Compound & Symmetry & Case & Theory & BEEF-vdW uncertainty in the adsorption energy of H2O [eV] & BEEF-vdW uncertainty in the adsorption energy of NH3 [eV] & BEEF-vdW ensemble standard deviation of E_ads(H2O) − E_ads(NH3) [eV] \\
\hline
Ag8In2Sn & C2/m & (51-1) surface, slab: large & the study of adsorption in BEEF-vdW (on RPBE's structures) & 0.11 & 0.15 & 0.10 \\